Relaxed structures from a DFT study of In at the coincidence interface of Cu(111) with C-terminated 3C-SiC(-1-1-1)

They can include metastable forms and reference structures, such as a clean host or a free molecule. Learned potentials proposed many of the starting structures, and made any amorphous part.

A periodic cell (C36Cu90InSi36), relaxed in r2SCAN with the first 31 atoms held:
163
Lattice="8.8487 2.1895 0 -6.3205 6.5684 0 0 0 24.6943" pbc="T T T"
C 0.001 0.001 20.831
C 5.888 1.471 20.833
C -2.095 2.19 20.832
C 0.859 2.926 20.833
C 3.794 3.65 20.831
C -1.263 5.11 20.837
C 1.683 5.849 20.832
C 4.634 6.554 20.833
C -3.376 7.291 20.832
Si -0.4 1.711 21.481
Si 2.542 2.426 21.503
Si 5.48 3.178 21.503
Si -2.523 3.886 21.495
Si 0.427 4.63 21.495
Si 3.36 5.346 21.503
Si -4.638 6.063 21.481
Si -1.692 6.813 21.495
Si 1.25 7.556 21.481
Cu 0.001 0.001 23.526
Cu -1.202 2.199 23.702
Cu 1.297 2.203 23.661
Cu 3.759 2.185 23.695
Cu 6.296 2.212 23.661
Cu 2.542 4.413 23.695
Cu 5.08 4.353 23.695
Cu -3.814 6.512 23.702
Cu 3.789 6.536 23.661
Cu 1.228 6.618 23.702
Cu -2.509 4.327 23.794
Cu 0.038 4.422 23.794
Cu -1.317 6.581 23.794
Cu 0.02 1.454 1.041
Cu -5.069 5.828 1.041
Cu 1.263 8.049 1.042
Cu 2.542 1.448 1.08
Cu 5.061 1.485 1.102
Cu -1.247 3.649 1.114
Cu 1.284 3.637 1.101
Cu 3.795 3.652 1.097
Cu 6.329 3.667 1.081
Cu -2.534 5.829 1.114
Cu 2.513 5.837 1.08
Cu 5.038 5.832 1.102
Cu -0.003 5.854 1.114
Cu 1.273 0.723 3.114
Cu -2.527 2.927 3.147
Cu 0.016 2.912 3.14
Cu 2.545 2.909 3.145
Cu 5.068 2.937 3.146
Cu 7.597 2.928 3.114
Cu -3.799 5.107 3.142
Cu 1.267 5.104 3.147
Cu 3.782 5.109 3.146
Cu -2.514 7.301 3.147
Cu 0.008 7.314 3.141
Cu 2.525 7.303 3.115
Cu -1.258 5.11 3.16
Cu 0.011 0.003 5.171
Cu -1.255 2.196 5.189
Cu 1.282 2.18 5.186
Cu 3.819 2.19 5.196
Cu 6.337 2.204 5.185
Cu -2.524 4.386 5.205
Cu 0.008 4.372 5.206
Cu 2.53 4.367 5.197
Cu 5.058 4.395 5.196
Cu -3.777 6.568 5.188
Cu -1.245 6.571 5.205
Cu 1.271 6.568 5.189
Cu 3.788 6.571 5.187
Cu 0.009 1.458 7.229
Cu 2.569 1.464 7.236
Cu 3.805 3.65 7.246
Cu 6.317 3.674 7.237
Cu -5.046 5.846 7.229
Cu 2.53 5.815 7.236
Cu 1.284 8.03 7.229
Cu 5.098 1.467 7.254
Cu 1.269 3.624 7.255
Cu -1.265 3.654 7.269
Cu 0.02 5.828 7.268
Cu -2.505 5.852 7.268
Cu 5.05 5.862 7.255
Cu 1.336 0.776 9.252
Cu -0.031 2.903 9.32
Cu 2.56 2.922 9.314
Cu 5.065 2.934 9.315
Cu 7.536 2.948 9.252
Cu -2.571 2.966 9.328
Cu 1.274 5.037 9.326
Cu 3.804 5.097 9.315
Cu -3.768 5.162 9.32
Cu 2.556 7.23 9.252
Cu -2.443 7.331 9.328
Cu 0.058 7.269 9.32
Cu -1.246 5.112 9.351
In -6.305 6.57 11.326
Cu 6.234 2.076 11.351
Cu -1.413 2.221 11.357
Cu 1.228 2.34 11.352
Cu -0.052 4.35 11.438
Cu 2.598 4.391 11.449
Cu -2.502 4.461 11.437
Cu 1.34 6.411 11.356
Cu -1.184 6.528 11.439
Cu 3.964 6.542 11.351
Cu -3.669 6.703 11.357
Cu 3.775 2.232 11.452
Cu 5.06 4.335 11.452
C 3.796 3.652 13.233
C -1.26 5.112 13.235
C 2.957 0.741 13.289
C 0.831 2.923 13.282
C -4.201 4.395 13.285
C 6.737 4.381 13.287
C 1.695 5.834 13.288
C -0.41 8.016 13.282
C 0.004 0.003 13.472
Si -0.431 1.723 13.924
Si 2.522 2.44 13.872
Si 5.483 3.154 13.872
Si -2.523 3.892 13.893
Si 0.427 4.628 13.893
Si 3.384 5.361 13.873
Si -4.609 6.087 13.926
Si -1.685 6.815 13.893
Si 1.26 7.524 13.925
C -0.425 1.717 15.819
C 2.531 2.44 15.783
C 5.477 3.162 15.782
C -2.521 3.9 15.795
C 0.419 4.625 15.795
C 3.378 5.353 15.783
C -4.618 6.085 15.82
C -1.68 6.809 15.795
C 1.261 7.533 15.82
Si 1.268 1.223 16.421
Si 4.214 1.948 16.411
Si 7.162 2.677 16.42
Si -0.841 3.414 16.433
Si 2.11 4.141 16.411
Si 5.062 4.866 16.411
Si -2.941 5.596 16.433
Si -0.001 6.324 16.433
Si 2.956 7.055 16.421
C 1.268 1.22 18.314
C 4.212 1.946 18.309
C 7.163 2.678 18.314
C -0.837 3.412 18.322
C 2.11 4.142 18.309
C 5.062 4.864 18.309
C -2.945 5.592 18.322
C -0.003 6.327 18.322
C 2.953 7.055 18.314
Si 0.002 0.002 18.93
Si 5.896 1.465 18.939
Si -2.099 2.192 18.939
Si 0.851 2.924 18.939
Si 3.795 3.651 18.936
Si 1.684 5.844 18.939
Si 4.636 6.564 18.939
Si -3.37 7.295 18.939
Si -1.262 5.111 18.952

A periodic cell (C36Cu90InSi36), relaxed in r2SCAN with the first 31 atoms held:
163
Lattice="8.8487 2.1895 0 -6.3205 6.5684 0 0 0 24.6943" pbc="T T T"
C 0.001 0.001 20.831
C 5.888 1.471 20.833
C -2.095 2.19 20.832
C 0.859 2.926 20.833
C 3.794 3.65 20.831
C -1.263 5.11 20.837
C 1.683 5.849 20.832
C 4.634 6.554 20.833
C -3.376 7.291 20.832
Si -0.4 1.711 21.481
Si 2.542 2.426 21.503
Si 5.48 3.178 21.503
Si -2.523 3.886 21.495
Si 0.427 4.63 21.495
Si 3.36 5.346 21.503
Si -4.638 6.063 21.481
Si -1.692 6.813 21.495
Si 1.25 7.556 21.481
Cu 0.001 0.001 23.526
Cu -1.202 2.199 23.702
Cu 1.297 2.203 23.661
Cu 3.759 2.185 23.695
Cu 6.296 2.212 23.661
Cu 2.542 4.413 23.695
Cu 5.08 4.353 23.695
Cu -3.814 6.512 23.702
Cu 3.789 6.536 23.661
Cu 1.228 6.618 23.702
Cu -2.509 4.327 23.794
Cu 0.038 4.422 23.794
Cu -1.317 6.581 23.794
Cu 0.017 1.447 1.043
Cu -5.073 5.822 1.044
Cu 1.262 8.043 1.05
Cu 2.538 1.443 1.08
Cu 5.059 1.477 1.105
Cu -1.249 3.643 1.112
Cu 1.282 3.634 1.1
Cu 3.794 3.645 1.099
Cu 6.329 3.66 1.084
Cu -2.538 5.824 1.112
Cu -0.004 5.85 1.115
Cu 2.513 5.833 1.083
Cu 5.038 5.824 1.1
Cu 1.266 0.712 3.117
Cu -2.524 2.915 3.147
Cu 0.012 2.902 3.137
Cu 2.54 2.9 3.142
Cu 5.068 2.922 3.149
Cu 7.595 2.915 3.126
Cu -3.804 5.092 3.138
Cu 1.266 5.098 3.148
Cu 3.784 5.097 3.147
Cu -2.522 7.29 3.146
Cu 0.006 7.303 3.15
Cu 2.524 7.292 3.127
Cu -1.263 5.103 3.152
Cu -1.251 2.179 5.198
Cu 1.274 2.167 5.184
Cu 3.811 2.175 5.192
Cu 6.334 2.186 5.206
Cu -2.526 4.37 5.197
Cu -0.004 4.369 5.19
Cu 2.531 4.358 5.195
Cu 5.071 4.376 5.194
Cu -3.79 6.541 5.182
Cu 3.788 6.547 5.2
Cu -1.258 6.561 5.204
Cu 1.269 6.555 5.206
Cu 2.535 8.742 5.196
Cu 2.545 1.403 7.208
Cu 1.233 3.637 7.217
Cu 3.835 3.649 7.22
Cu 0.011 1.435 7.255
Cu 5.078 1.448 7.269
Cu -1.27 3.635 7.262
Cu 6.342 3.643 7.264
Cu -5.054 5.806 7.252
Cu -2.517 5.82 7.26
Cu -0.001 5.823 7.266
Cu 2.528 5.807 7.265
Cu 5.064 5.833 7.259
Cu 1.276 8.008 7.263
Cu 1.234 0.651 9.328
Cu -2.562 2.917 9.341
Cu -0.092 2.87 9.342
Cu 7.591 2.881 9.335
Cu -3.77 5.123 9.33
Cu -1.255 5.068 9.343
Cu 1.234 5.11 9.347
Cu 3.824 5.16 9.349
Cu -2.434 7.23 9.35
Cu 0.043 7.258 9.338
Cu 2.539 7.268 9.334
In 2.55 2.888 9.397
Cu 5.15 2.897 9.352
Cu 6.314 2.04 11.396
Cu -1.422 2.122 11.384
Cu -0.056 4.309 11.442
Cu -2.528 4.41 11.432
Cu -1.193 6.478 11.438
Cu 1.355 6.47 11.389
Cu 3.902 6.612 11.393
Cu -3.758 6.665 11.38
Cu 2.515 8.725 11.362
Cu 1.104 2.183 11.458
Cu 5.021 4.327 11.464
Cu 3.826 2.141 11.602
Cu 2.542 4.393 11.583
C -1.258 5.117 13.238
C 0.005 0.01 13.341
C 2.963 0.759 13.29
C 0.831 2.935 13.314
C 3.796 3.656 13.265
C -4.194 4.399 13.292
C 6.731 4.386 13.297
C 1.704 5.828 13.298
C -0.416 8.021 13.301
Si -0.43 1.707 13.897
Si 2.519 2.449 13.905
Si 5.484 3.161 13.891
Si -2.519 3.899 13.897
Si 0.424 4.636 13.905
Si 3.394 5.37 13.895
Si -4.627 6.101 13.884
Si -1.683 6.816 13.901
Si 1.278 7.542 13.885
C -0.424 1.711 15.804
C 2.531 2.444 15.801
C 5.478 3.165 15.794
C -2.52 3.902 15.797
C 0.42 4.63 15.802
C 3.382 5.357 15.795
C -4.624 6.093 15.796
C -1.681 6.813 15.799
C 1.268 7.54 15.798
Si 1.264 1.223 16.418
Si 4.215 1.95 16.42
Si 7.166 2.677 16.416
Si -0.839 3.411 16.427
Si 2.11 4.147 16.42
Si 5.065 4.87 16.419
Si -2.946 5.601 16.425
Si 0.004 6.332 16.426
Si 2.957 7.064 16.414
C 1.266 1.221 18.313
C 4.212 1.948 18.314
C 7.165 2.678 18.312
C -0.836 3.411 18.319
C 2.111 4.145 18.314
C 5.064 4.866 18.313
C -2.947 5.595 18.317
C -0.001 6.332 18.318
C 2.954 7.059 18.311
Si 0.002 0.003 18.931
Si 5.898 1.467 18.94
Si -2.098 2.193 18.939
Si 0.851 2.924 18.939
Si 3.795 3.653 18.938
Si -4.213 4.377 18.939
Si -1.262 5.112 18.947
Si 1.685 5.848 18.939
Si -3.371 7.296 18.939

A periodic cell (C36Cu90InSi36), relaxed in r2SCAN with the first 31 atoms held:
163
Lattice="8.8487 2.1895 0 -6.3205 6.5684 0 0 0 24.6943" pbc="T T T"
C 0.001 0.001 20.831
C 5.888 1.471 20.833
C -2.095 2.19 20.832
C 0.859 2.926 20.833
C 3.794 3.65 20.831
C -1.263 5.11 20.837
C 1.683 5.849 20.832
C 4.634 6.554 20.833
C -3.376 7.291 20.832
Si -0.4 1.711 21.481
Si 2.542 2.426 21.503
Si 5.48 3.178 21.503
Si -2.523 3.886 21.495
Si 0.427 4.63 21.495
Si 3.36 5.346 21.503
Si -4.638 6.063 21.481
Si -1.692 6.813 21.495
Si 1.25 7.556 21.481
Cu 0.001 0.001 23.526
Cu -1.202 2.199 23.702
Cu 1.297 2.203 23.661
Cu 3.759 2.185 23.695
Cu 6.296 2.212 23.661
Cu 2.542 4.413 23.695
Cu 5.08 4.353 23.695
Cu -3.814 6.512 23.702
Cu 3.789 6.536 23.661
Cu 1.228 6.618 23.702
Cu -2.509 4.327 23.794
Cu 0.038 4.422 23.794
Cu -1.317 6.581 23.794
Cu 0.033 1.443 1.04
Cu -5.057 5.818 1.046
Cu 1.278 8.039 1.045
Cu 2.554 1.439 1.081
Cu 5.074 1.474 1.103
Cu -1.236 3.638 1.111
Cu 1.297 3.63 1.1
Cu 3.808 3.642 1.1
Cu 6.342 3.656 1.081
Cu -2.523 5.82 1.113
Cu 0.011 5.845 1.112
Cu 2.527 5.829 1.084
Cu 5.052 5.821 1.104
Cu 1.296 0.706 3.119
Cu -2.5 2.904 3.147
Cu 0.04 2.892 3.135
Cu 2.568 2.894 3.147
Cu 5.094 2.916 3.147
Cu 7.624 2.906 3.118
Cu -3.776 5.088 3.143
Cu 1.293 5.089 3.15
Cu -2.493 7.282 3.147
Cu 0.036 7.294 3.141
Cu 2.553 7.285 3.126
Cu -1.234 5.091 3.151
Cu 3.81 5.092 3.152
Cu -1.213 2.164 5.188
Cu 1.316 2.158 5.19
Cu 3.85 2.164 5.194
Cu 6.377 2.171 5.188
Cu 0.043 4.348 5.194
Cu 2.57 4.348 5.204
Cu -2.489 4.351 5.192
Cu 5.099 4.36 5.201
Cu -6.27 6.544 5.19
Cu -3.747 6.542 5.191
Cu -1.211 6.542 5.192
Cu 1.312 6.543 5.201
Cu 3.83 6.542 5.204
Cu 0.067 1.424 7.249
Cu 2.597 1.425 7.239
Cu 5.135 1.425 7.238
Cu -1.213 3.615 7.25
Cu 1.312 3.612 7.246
Cu 6.391 3.625 7.24
Cu -2.465 5.796 7.237
Cu 3.852 3.615 7.251
Cu -4.994 5.806 7.255
Cu 0.064 5.799 7.257
Cu 2.586 5.796 7.267
Cu 5.108 5.805 7.264
Cu 1.334 7.996 7.252
Cu 1.341 0.695 9.322
Cu -2.475 2.9 9.325
Cu 0.032 2.866 9.306
Cu 2.563 2.887 9.278
Cu 5.176 2.901 9.268
Cu 7.665 2.874 9.316
Cu 1.338 5.04 9.334
Cu -3.711 5.088 9.321
Cu -1.179 5.056 9.319
Cu 3.863 5.068 9.344
Cu -2.422 7.223 9.26
Cu 0.112 7.235 9.314
Cu 2.619 7.254 9.325
Cu -6.249 6.524 11.345
Cu 6.462 2.021 11.379
Cu -1.298 2.115 11.37
In 3.895 2.133 11.432
Cu 1.196 2.193 11.368
Cu 0.065 4.277 11.417
Cu -2.408 4.41 11.407
Cu -1.057 6.416 11.41
Cu 1.451 6.443 11.365
Cu -3.729 6.561 11.39
Cu 3.979 6.574 11.375
Cu 2.635 4.387 11.466
Cu 5.184 4.411 11.462
C -1.268 5.122 13.234
C -0.011 0.012 13.331
C 2.948 0.758 13.316
C 5.888 1.465 13.296
C 0.821 2.932 13.276
C 3.777 3.656 13.299
C -4.212 4.402 13.298
C 6.713 4.393 13.272
C 1.687 5.836 13.294
Si -0.442 1.711 13.879
Si 2.485 2.452 13.933
Si 5.48 3.172 13.909
Si -2.532 3.905 13.89
Si 0.416 4.635 13.893
Si 3.37 5.378 13.893
Si -4.649 6.099 13.892
Si -1.689 6.812 13.908
Si 1.264 7.546 13.883
C -0.435 1.715 15.793
C 2.516 2.446 15.812
C 5.47 3.17 15.8
C -2.529 3.905 15.792
C 0.412 4.631 15.794
C 3.37 5.36 15.796
C -4.637 6.094 15.8
C -1.688 6.816 15.8
C 1.257 7.544 15.795
Si 1.249 1.223 16.423
Si 4.207 1.952 16.424
Si 7.16 2.68 16.417
Si -0.848 3.414 16.423
Si 2.099 4.152 16.425
Si 5.055 4.876 16.42
Si -2.956 5.602 16.425
Si -0.003 6.333 16.425
Si 2.945 7.065 16.417
C 1.259 1.222 18.315
C 4.207 1.95 18.314
C 7.16 2.68 18.312
C -0.841 3.413 18.315
C 2.104 4.147 18.316
C 5.058 4.869 18.313
C -2.953 5.596 18.317
C -0.005 6.332 18.317
C 2.947 7.06 18.312
Si -0.003 0.004 18.933
Si 2.944 0.729 18.94
Si 5.894 1.468 18.94
Si -2.102 2.194 18.94
Si 0.845 2.926 18.941
Si 3.791 3.655 18.94
Si -1.266 5.113 18.947
Si 1.68 5.849 18.942
Si 4.631 6.568 18.94

A periodic cell (C36Cu90InSi36), relaxed in r2SCAN with the first 31 atoms held:
163
Lattice="8.8487 2.1895 0 -6.3205 6.5684 0 0 0 24.6943" pbc="T T T"
C 0.001 0.001 20.831
C 5.888 1.471 20.833
C -2.095 2.19 20.832
C 0.859 2.926 20.833
C 3.794 3.65 20.831
C -1.263 5.11 20.837
C 1.683 5.849 20.832
C 4.634 6.554 20.833
C -3.376 7.291 20.832
Si -0.4 1.711 21.481
Si 2.542 2.426 21.503
Si 5.48 3.178 21.503
Si -2.523 3.886 21.495
Si 0.427 4.63 21.495
Si 3.36 5.346 21.503
Si -4.638 6.063 21.481
Si -1.692 6.813 21.495
Si 1.25 7.556 21.481
Cu 0.001 0.001 23.526
Cu -1.202 2.199 23.702
Cu 1.297 2.203 23.661
Cu 3.759 2.185 23.695
Cu 6.296 2.212 23.661
Cu 2.542 4.413 23.695
Cu 5.08 4.353 23.695
Cu -3.814 6.512 23.702
Cu 3.789 6.536 23.661
Cu 1.228 6.618 23.702
Cu -2.509 4.327 23.794
Cu 0.038 4.422 23.794
Cu -1.317 6.581 23.794
Cu 0.006 1.473 1.044
Cu -5.086 5.849 1.038
Cu 1.249 8.068 1.043
Cu 2.527 1.468 1.079
Cu 5.048 1.503 1.103
Cu -1.261 3.668 1.112
Cu 1.272 3.657 1.101
Cu 3.782 3.671 1.099
Cu 6.315 3.687 1.081
Cu -2.549 5.85 1.111
Cu -0.014 5.873 1.113
Cu 2.501 5.856 1.082
Cu 5.025 5.852 1.1
Cu 1.243 0.761 3.114
Cu 2.52 2.947 3.145
Cu -2.552 2.964 3.144
Cu -0.011 2.95 3.138
Cu 5.044 2.972 3.149
Cu 7.569 2.963 3.117
Cu -3.83 5.147 3.134
Cu 1.245 5.144 3.148
Cu 3.76 5.146 3.147
Cu -2.543 7.338 3.147
Cu -0.015 7.35 3.145
Cu 2.498 7.341 3.116
Cu -1.284 5.15 3.151
Cu -0.033 0.057 5.177
Cu 1.242 2.238 5.182
Cu 3.779 2.244 5.199
Cu -1.295 2.25 5.184
Cu 6.3 2.254 5.199
Cu -2.569 4.447 5.184
Cu -0.03 4.434 5.193
Cu 2.501 4.423 5.197
Cu 5.029 4.445 5.2
Cu -3.825 6.626 5.184
Cu -1.286 6.627 5.203
Cu 1.237 6.621 5.199
Cu 3.749 6.623 5.187
Cu -0.04 1.534 7.225
Cu 2.5 1.538 7.237
Cu -1.33 3.743 7.225
Cu 1.22 3.712 7.238
Cu 3.775 3.724 7.248
Cu -5.105 5.905 7.228
Cu -2.574 5.933 7.25
Cu 5.007 5.929 7.244
Cu 5.039 1.539 7.266
Cu 6.292 3.734 7.257
Cu -0.034 5.907 7.269
Cu 2.485 5.888 7.257
Cu 1.235 8.097 7.252
Cu -0.146 3.039 9.239
Cu 1.223 0.782 9.25
Cu -2.623 3.042 9.312
Cu 2.531 3.034 9.267
Cu 5.052 3.022 9.338
Cu 7.547 2.997 9.315
Cu -3.838 5.232 9.312
Cu -1.346 5.236 9.315
Cu 1.209 5.155 9.339
Cu 3.757 5.205 9.318
Cu -2.539 7.429 9.325
Cu -0.01 7.37 9.334
Cu 2.491 7.35 9.31
Cu -1.52 2.24 11.34
Cu 8.794 2.198 11.334
In 1.11 2.336 11.338
Cu 6.282 2.184 11.388
Cu 3.77 2.358 11.445
Cu -2.595 4.538 11.426
Cu -0.199 4.572 11.379
Cu 2.521 4.574 11.444
Cu 1.278 6.594 11.384
Cu -3.75 6.75 11.365
Cu -1.285 6.711 11.432
Cu 3.855 6.71 11.376
Cu 4.967 4.465 11.459
C -1.246 5.093 13.234
C 3.805 3.632 13.251
C -4.187 4.375 13.272
C 6.752 4.362 13.292
C 1.707 5.804 13.266
C -6.308 6.555 13.331
C -3.348 7.298 13.302
C -0.406 7.997 13.275
C 0.86 2.89 13.435
Si -0.429 1.669 13.932
Si 2.565 2.418 13.945
Si 5.494 3.137 13.876
Si -2.509 3.874 13.885
Si 0.435 4.617 13.905
Si 3.396 5.343 13.873
Si -4.621 6.075 13.885
Si -1.671 6.793 13.899
Si 1.284 7.519 13.877
C -0.42 1.688 15.824
C 2.552 2.424 15.826
C 5.487 3.146 15.787
C -2.514 3.886 15.789
C 0.428 4.617 15.803
C 3.387 5.341 15.781
C -4.619 6.074 15.796
C -1.67 6.797 15.798
C 1.274 7.522 15.792
Si 1.274 1.204 16.426
Si 4.233 1.932 16.431
Si 7.17 2.656 16.422
Si -0.834 3.398 16.427
Si 2.119 4.133 16.423
Si 5.071 4.853 16.41
Si -2.939 5.585 16.422
Si 0.011 6.316 16.428
Si 2.962 7.045 16.41
C 1.272 1.21 18.317
C 4.221 1.937 18.321
C 7.168 2.666 18.316
C -0.833 3.403 18.319
C 2.116 4.136 18.315
C 5.067 4.856 18.307
C -2.943 5.585 18.315
C 0.004 6.323 18.32
C 2.957 7.048 18.308
Si -2.095 2.184 18.938
Si 0.855 2.916 18.94
Si 3.8 3.644 18.939
Si -1.258 5.104 18.947
Si 1.689 5.84 18.94
Si -6.314 6.562 18.932
Si 4.64 6.558 18.937
Si -3.366 7.287 18.941
Si -0.417 8.025 18.945

A periodic cell (C36Cu90InSi36), relaxed in r2SCAN with the first 31 atoms held:
163
Lattice="8.8487 2.1895 0 -6.3205 6.5684 0 0 0 24.6943" pbc="T T T"
C 0.001 0.001 20.831
C 5.888 1.471 20.833
C -2.095 2.19 20.832
C 0.859 2.926 20.833
C 3.794 3.65 20.831
C -1.263 5.11 20.837
C 1.683 5.849 20.832
C 4.634 6.554 20.833
C -3.376 7.291 20.832
Si -0.4 1.711 21.481
Si 2.542 2.426 21.503
Si 5.48 3.178 21.503
Si -2.523 3.886 21.495
Si 0.427 4.63 21.495
Si 3.36 5.346 21.503
Si -4.638 6.063 21.481
Si -1.692 6.813 21.495
Si 1.25 7.556 21.481
Cu 0.001 0.001 23.526
Cu -1.202 2.199 23.702
Cu 1.297 2.203 23.661
Cu 3.759 2.185 23.695
Cu 6.296 2.212 23.661
Cu 2.542 4.413 23.695
Cu 5.08 4.353 23.695
Cu -3.814 6.512 23.702
Cu 3.789 6.536 23.661
Cu 1.228 6.618 23.702
Cu -2.509 4.327 23.794
Cu 0.038 4.422 23.794
Cu -1.317 6.581 23.794
Cu 0.035 1.426 1.038
Cu -5.052 5.801 1.041
Cu 1.28 8.024 1.044
Cu 2.557 1.423 1.08
Cu 5.077 1.459 1.104
Cu -1.234 3.621 1.112
Cu 1.298 3.612 1.098
Cu 3.811 3.625 1.099
Cu 6.345 3.641 1.084
Cu -2.518 5.805 1.113
Cu 0.013 5.83 1.113
Cu 2.53 5.811 1.078
Cu 5.055 5.804 1.103
Cu 1.302 0.671 3.111
Cu 0.042 2.857 3.135
Cu 2.57 2.86 3.144
Cu 7.628 2.876 3.119
Cu -3.766 5.056 3.14
Cu 1.297 5.055 3.142
Cu 3.814 5.057 3.148
Cu -2.486 7.255 3.147
Cu 0.04 7.267 3.139
Cu 2.559 7.251 3.115
Cu -2.496 2.874 3.153
Cu 5.097 2.887 3.151
Cu -1.229 5.06 3.153
Cu -1.214 2.114 5.201
Cu 1.319 2.098 5.182
Cu 3.854 2.123 5.2
Cu 6.38 2.13 5.194
Cu -2.476 4.31 5.206
Cu 0.049 4.295 5.19
Cu 2.574 4.295 5.195
Cu 5.102 4.316 5.21
Cu -3.73 6.495 5.182
Cu -1.201 6.502 5.191
Cu 1.318 6.497 5.18
Cu 3.842 6.494 5.188
Cu 2.585 8.681 5.175
Cu 0.062 1.345 7.244
Cu 2.609 1.356 7.24
Cu 5.132 1.378 7.249
Cu 1.323 3.514 7.227
Cu -4.967 5.748 7.222
Cu 0.081 5.731 7.236
Cu 2.596 5.736 7.23
Cu 1.34 7.932 7.231
Cu -1.199 3.547 7.269
Cu 3.853 3.561 7.266
Cu 6.376 3.562 7.27
Cu -2.433 5.755 7.251
Cu 5.123 5.755 7.267
Cu 1.358 4.88 9.249
Cu 2.681 7.216 9.246
Cu 1.358 0.623 9.304
Cu 0.048 2.747 9.319
Cu 2.617 2.761 9.302
Cu 5.117 2.821 9.349
Cu 7.638 2.791 9.318
Cu -3.656 5.039 9.303
Cu -1.151 4.975 9.33
Cu 3.876 5.013 9.328
Cu -2.414 7.197 9.325
Cu 0.075 7.182 9.259
Cu -2.475 2.818 9.351
In 1.464 6.346 11.335
Cu -6.231 6.515 11.338
Cu 4.083 6.505 11.339
Cu -1.292 2.015 11.382
Cu 6.333 1.974 11.375
Cu 1.294 2.104 11.383
Cu 0.047 4.119 11.431
Cu 2.781 4.114 11.371
Cu -2.391 4.282 11.424
Cu -1.179 6.353 11.4
Cu -3.696 6.539 11.373
Cu 3.886 1.99 11.485
Cu 5.174 4.231 11.481
C 3.779 3.684 13.243
C -1.269 5.129 13.239
C -0.014 0.025 13.335
C 2.951 0.768 13.266
C 5.897 1.48 13.311
C 0.819 2.956 13.261
C -4.216 4.412 13.289
C 6.714 4.406 13.273
C 1.671 5.879 13.447
Si -0.439 1.728 13.879
Si 2.51 2.468 13.864
Si 5.464 3.182 13.886
Si -2.539 3.916 13.897
Si 0.402 4.642 13.922
Si 3.38 5.383 13.902
Si -4.643 6.115 13.877
Si -1.694 6.834 13.888
Si 1.254 7.597 13.966
C -0.435 1.73 15.793
C 2.519 2.457 15.776
C 5.466 3.185 15.792
C -2.531 3.914 15.796
C 0.406 4.637 15.813
C 3.374 5.371 15.804
C -4.635 6.105 15.791
C -1.691 6.826 15.792
C 1.254 7.571 15.843
Si 1.255 1.238 16.407
Si 4.203 1.964 16.41
Si 7.152 2.707 16.431
Si -0.852 3.422 16.432
Si 2.103 4.155 16.418
Si 5.054 4.885 16.424
Si -2.956 5.614 16.421
Si -0.01 6.343 16.434
Si 2.951 7.078 16.424
C 1.261 1.23 18.306
C 4.205 1.956 18.307
C 7.158 2.694 18.321
C -0.844 3.418 18.322
C 2.105 4.15 18.312
C 5.058 4.875 18.317
C -2.953 5.603 18.315
C -0.008 6.339 18.322
C 2.95 7.068 18.317
Si -0.003 0.013 18.931
Si 2.944 0.735 18.936
Si 5.891 1.476 18.94
Si -2.105 2.203 18.946
Si 0.846 2.931 18.939
Si 3.79 3.659 18.938
Si -4.217 4.385 18.941
Si -1.268 5.119 18.948
Si 1.68 5.854 18.939
